Simulation summary

DFT-HSE06 gives BaPt5 in P6/mmm (remark: doubtful) a D(E) averaged from about 0.2 eV below to about 0.2 eV above E_F of 0.496 states/eV per atom.
DFT-HSE06 gives W2V2CN in I-4m2, #119 a D(E) averaged from about 0.2 eV below to about 0.2 eV above E_F of 0.348 states/eV per atom.
HISS gives Ga2NiRh3 in P-3m1, #164 (+0.75% shear deformation between [0001] and [11-20]) a D(E) averaged from about 0.2 eV below to about 0.2 eV above E_F of 0.161 states/eV per atom, a spin polarization near the Fermi level of -17.85 %, a largest atomic spin magnetic moment of 1.483 μB, an elastic strain energy of 0.220 meV per atom and a τ_shear of 0.742 GPa.
DFT-r2SCAN predicts that InTi5 in P-62m, #189 (-0.5% (0001) biaxial strain) has a D(E) averaged from about 0.2 eV below to about 0.2 eV above E_F of 0.820 states/eV per atom, an elastic strain energy of 0.693 meV per atom and an average of the two in-plane principal stresses (tension taken as positive) of -1.207 GPa.